We ran r²SCAN on the (100) surface of NiAgCu2 [I4/mmm] (9.3 Å film) and found that its calculated E_gap is 0.00 eV.
When Ba incorporated on the Rb sublattice in ordered Cs0.5Rb0.5BrF [No. 107] (substituted fraction x = 1/5) is calculated with mBEEF, the total magnetization of the cell is 0.999 Bohr magnetons and the maximum local spin moment is 0.402 Bohr magnetons.
We ran r²SCAN+SOC on the (001) surface plane of LaIr4Ge6 [No. 121] (thickness t = 4.5 Å) and found that its work function φ is 4.89 eV.
When P incorporated on the S sublattice in GeS [No. 160] (substituted fraction x = 1/16) is calculated with AM05 (remark: doubtful: it includes the strain energy of another functional's geometry), the substitution energy E_sub is 0.69 eV.
We ran PET-OMAD-S (machine-learned potential) on Pt6SnPb [P4/mmm] and found that its Pt3Sn–Pt3Pb mixing energy (Pm-3m endmembers as reference) is 0.410 meV/atom.
When ZnIn5Te8 [No. 5] is calculated with LDA, the average DOS within approximately ±0.4 eV of the Fermi level is 0.385 states/eV per atom.
When S incorporated on the O sublattice in Li8NbO6 [No. 148] (with 4.17% sulfur) is calculated with HSE (remark: doubtful: the cell isn't fully relaxed), the average DOS within approximately ±0.4 eV of the Fermi level is 0.152 states/eV per atom.
We ran GGA-PBEsol on S substituting for Sb in zinc-blende InSb [F-43m] (1 in 16) and found that its substitution energy E_sub is -0.40 eV.
We ran MS1 on Mg substituting for In in La3RuIn [R3c] (1 in 6) and found that its average DOS within approximately ±0.4 eV of the Fermi level is 0.797 states/eV per atom.
When Zr2Co2Sn [No. 65] is calculated with LDA, the average volume per atom is 16.6 A^3/atom.
When Ta incorporated on the Zr sublattice in cubic ZrN (substituted fraction x = 1/27) is calculated with GGA-PBEsol, the average DOS within approximately ±0.4 eV of the Fermi level is 0.320 states/eV per atom.
We ran r²SCAN on a neutral Sr vacancy (10-fold site) in Sr2OTe [No. 129] (32-atom supercell, referenced to the pure elements) and found that its defect formation enthalpy ΔHf is 6.23 eV.
We ran r²SCAN on NaHgPS4 [No. 82] and found that its CBM effective mass is 0.49 m_e.
When the (110) surface plane of LaZrTe3 [No. 12] (thickness t = 7.8 Å) is calculated with r²SCAN, the E_surf is 0.49 J m⁻².
We ran BEEF-vdW on Hf3Pb [No. 221] and found that its calculated E_gap is 0.00 eV.
When the (100) surface plane of Co3Ni [No. 59] (thickness t = 11.9 Å) is calculated with GGA-PBEsol, the magnetic moment per atom is 1.42 μB per atom.
We ran r²SCAN+D3(BJ)-ATM on the (10-10) surface plane of CaLa2ZrO6 [No. 148] (thickness t = 6.9 Å) and found that its ionisation energy is 5.31 eV.
We ran PET-OMat-S (machine-learned potential) on Na incorporated on the Co sublattice in beta-CoGa (substituted fraction x = 1/16) and found that its substitution energy E_sub is 2.34 eV.
We ran rMS-RPBEl on SrNi2Si2 [No. 139] (remark: doubtful: it includes the strain energy of another functional's geometry) and found that its enthalpy of formation is -0.47 eV/atom.
We ran GGA-PBEsol on Ti2In [P63/mmc] (remark: without LO-TO splitting) and found that its ω_max(Γ) is 275 cm^-1.
When Zr2TiCo6P6 [No. 69] is calculated with SevenNet-0 (machine-learned potential), the enthalpy of formation is -0.90 eV/atom.
We ran revTPSS on Ti2Ir6B [Fm-3m] and found that its average DOS within approximately ±0.4 eV of the Fermi level is 0.387 states/eV per atom.
When a 2D slab of Cu2Bi2O2SSe [No. 99] (1L) is calculated with LDA (remark: doubtful: it includes the strain energy of another functional's geometry), the enthalpy of formation is -0.50 eV/atom.
When Cu4In3AlSe8 [P1] is calculated with r²SCAN, the unit cell dimension a is 5.748 angstrom, the lattice parameter b is 7.049 angstrom and the unit-cell edge length c is 10.76 angstrom.
When a neutral Sn vacancy (site 4 of 4) in ordered SnS1.75Te0.25 [No. 6] (24-atom supercell, referenced to the pure elements) is calculated with PET-OMAD-S (machine-learned potential) (remark: doubtful: it includes the strain energy of another functional's geometry), the defect formation enthalpy ΔHf is 3.39 eV.
We ran r²SCAN on a sheet of PbZnSeTe (remark: doubtful) and found that its ionisation energy is 5.87 eV.
We ran HSE on In2GaP2Sb [No. 8] and found that its average volume per atom is 26.5 A^3/atom.
We ran GGA-PBEsol on a thin film exposing the (001) face of Pt2NiCu3 (thickness t ≈ 11 Å (ordered-cell indices), Co substitution at the outermost Cu sites) (remark: doubtful) and found that its average DOS within approximately ±0.2 eV of the Fermi level is 1.258 states/eV per atom and its spin polarisation in the vicinity of the Fermi level is -50.24 %.
We ran r²SCAN on Cu incorporated on the Ni sublattice (next to 5 Co, 4 Ni and 3 Pd) in Co4Pd3Ni3 [No. 8] (substituted fraction x = 1/9) and found that its average DOS within approximately ±0.4 eV of the Fermi level is 0.943 states/eV per atom, its spin polarisation in the vicinity of the Fermi level is -71.56 %, its total magnetization of the cell is 32.18 Bohr magnetons and its maximum local spin moment is 2.111 Bohr magnetons.
When Au incorporated on the Fe sublattice (next to 4 Fe and 4 Ga) in D03 Fe3Ga (substituted fraction x = 1/24) is calculated with rVV10, the average DOS within approximately ±0.4 eV of the Fermi level is 0.932 states/eV per atom, the spin polarisation in the vicinity of the Fermi level is -32.19 %, the total magnetization of the cell is 47.25 Bohr magnetons and the maximum local spin moment is 2.409 Bohr magnetons.
We ran r²SCAN on the (11-20) surface of B5P2AsSb2 [R3m] (5.2 Å film) and found that its average distance from each atom to its closest neighbor is 1.995 angstrom, its z_max − z_min of the slab's atomic positions is 4.299 angstrom and its shortest nearest-neighbor distance is 1.859 angstrom.
As measured, Co (Fm-3m) has a band gap of 0 eV (A1, metallic, no gap). We ran AM05 on fcc Co and found that its calculated E_gap is 0.00 eV.